Calculated properties

KTlLiRhF₆ (space group F4̄3m, cubic) by vdW-DF-C09 => mean electron effective mass 2.04 electron masses
WRu₃CoSi₅ (space group P4mm, tetragonal) by r2SCAN+rVV10 => formation energy -0.4 eV per atom
Zr₄CoGa (space group P4/mcc, tetragonal), (101) face, slab thickness = 8.3 Å by r2SCAN+SOC => theoretical band gap 0.0 eV
RbCu2VS4 (space group Ama2), Cs substituting for Rb, 1 in 4 by r2SCAN+SOC => substitution energy -0.2 eV
Ti₄As₃ (space group I4̄3d, cubic), neutral As-on-Ti antisite (As_Ti), 28-atom cell, As-rich growth conditions by HSE (remark: doubtful: it includes the strain energy of another functional's geometry) => formation energy 0.8 eV
RuAgCu₂ (space group P3m1, trigonal) by BEEF-vdW (remark: doubtful) => net magnetic moment 0.1 μB per atom
InAl₄P₂As₃ (space group Imm2, orthorhombic) by HSE => volume 23 Å³ per atom
AgAl4 (space group I4/mmm) by DFT-LDA (remark: doubtful) => density of states within about 0.2 eV of the Fermi level 0.335 states/eV per atom
Zr₂RuGa₃ (space group P6₃/mmc, hexagonal), neutral Ru-on-Zr antisite (Ru_Zr), supercell size: 36 atoms by r²SCAN => mean outward shift of the defect site's first shell of neighbours -0.045 Å, largest shift of a host atom 0.302 Å
Ta₂RuCoSi₂ (space group R3̄m, rhombohedral), (112̄0) face, slab thickness = 3.9 Å by r2SCAN+rVV10 => density of states within about 0.2 eV of the Fermi level 0.967 states/eV per atom
FeIr₂Pd (space group R3̄m, rhombohedral), (112̄0) face, slab thickness = 4.0 Å by HSE (remark: doubtful) => work function 4.4 eV
Sc₃TiNiPd₃ (space group C2/c, monoclinic) by PET-OMat-S (machine-learned potential) => bulk modulus 115 GPa